{"compound": "Be4CN8Si3", "space_group": "C2, No. 5", "method": "HSE06", "mean interatomic distance between carbon and its 4 nearest neighbouring atoms [angstrom]": 1.520, "mean interatomic distance between silicon and its 4 nearest neighbouring atoms [angstrom]": 1.726}
{"compound": "SnGeCSi5", "space_group": "P222", "method": "r²SCAN", "mean interatomic distance between carbon and its 4 nearest neighbouring atoms [angstrom]": 2.027}
{"compound": "C3Si5Sn2", "space_group": "Cm, No. 8", "method": "r²SCAN", "mean interatomic distance between carbon and its 4 nearest neighbouring atoms [angstrom]": 2.084}